First-principles data

HSE gives the aluminum gallium antimonide Al4GaSb5 in I-4, No. 82 a calculated smallest direct gap of 1.868 eV. In experiments on Al0.8Ga0.2Sb (alloy, F-43m), the band gap is 1.49 eV (300 K, cast ingot, p-type 8.6e17 to 2.8e18 cm-3, optical).